[rev-vdW-DF2 with HSE06 band edges] BiSbTe3 (P2/m), gadolinium incorporated on the antimony sublattice, chemically ordered alloy, elemental reservoirs (Δμi = 0 for all species) (remark: an unsure finite-size correction; the guest's 4f shell is frozen; not checked against measurements): formation energy with the Fermi level at midgap = -2.96 eV, stable charge state q at midgap EF = 0.00 e
[r2SCAN+rVV10 with HSE06 band edges] zinc-blende InSb (F-43m), Ba on In's site, with the pure elements as reservoirs (remark: an unsure finite-size correction; not converged with the cell's size; not checked against measurements): formation energy with the Fermi level at midgap = 0.13 eV, stable charge state q at midgap EF = 1 e
[rev-vdW-DF2 with HSE06 band edges] AlSb, palladium incorporated on the aluminum sublattice, atoms exchanged with reservoirs of the pure elements (remark: not checked against measurements): formation energy with the Fermi level at midgap = 1.41 eV, stable charge state q at midgap EF = -1 e
[rev-vdW-DF2 with HSE06 band edges] rhombohedral BaTiO3, beryllium incorporated on the barium sublattice, atoms exchanged with reservoirs of the pure elements (remark: not checked against measurements): formation energy with the Fermi level at midgap = 3.64 eV, stable charge state q at midgap EF = 0.00 e
[r2SCAN with HSE06 band edges + a polaron self-interaction correction] luzonite Ga3AlAs4 (P-43m), Cu on Ga's site, an ordered alloy, with the pure elements as reservoirs (remark: not checked against measurements): formation energy with the Fermi level at midgap = 1.65 eV, stable charge state q at midgap EF = -1 e
[DFT-HSE06] ordered Ga0.25Al0.75P (P-43m), selenium incorporated on the phosphorus sublattice, chemically ordered alloy, elemental reservoirs (Δμi = 0 for all species) (remark: not checked against measurements): formation energy with the Fermi level at midgap = -0.31 eV, stable charge state q at midgap EF = 1 e, defect formation energy at the valence band maximum (q = +1) = -1.46 eV
[rev-vdW-DF2 with HSE06 band edges] ordered Hf0.5Zr0.5O2 (Cmmm), cerium incorporated on the hafnium sublattice, atoms exchanged with reservoirs of the pure elements (remark: not checked against measurements): formation energy with the Fermi level at midgap = 0.96 eV, stable charge state q at midgap EF = 0.00 e
[DFT-HSE06] ordered In0.25Al0.75P (P-43m), lanthanum incorporated on the aluminum sublattice, chemically ordered alloy, elemental reservoirs (Δμi = 0 for all species) (remark: a hybrid suits this metal reservoir poorly; not checked against measurements): formation energy with the Fermi level at midgap = 0.23 eV, stable charge state q at midgap EF = 0.00 e, defect formation energy at the valence band maximum (q = +1) = 0.18 eV, defect formation energy at the valence band maximum (q = 0) = 0.23 eV
[DFT-HSE06] ordered Mg0.25Zn0.75Se (P-43m), palladium in an interstitial position, chemically ordered alloy, elemental reservoirs (Δμi = 0 for all species) (remark: a lower state may be missing; a hybrid suits this metal reservoir poorly; not checked against measurements): formation energy with the Fermi level at midgap = 0.96 eV, stable charge state q at midgap EF = 0.00 e, defect formation energy at the valence band maximum (q = +2) = 0.11 eV, defect formation energy at the valence band maximum (q = +1) = 0.16 eV, defect formation energy at the valence band maximum (q = 0) = 0.96 eV
[DFT-HSE06] InAlP2 (P-4m2), Be on In's site, with the pure elements as reservoirs (remark: not checked against measurements): formation energy with the Fermi level at midgap = 0.23 eV, stable charge state q at midgap EF = -1 e, defect formation energy at the valence band maximum (q = -1) = 1.36 eV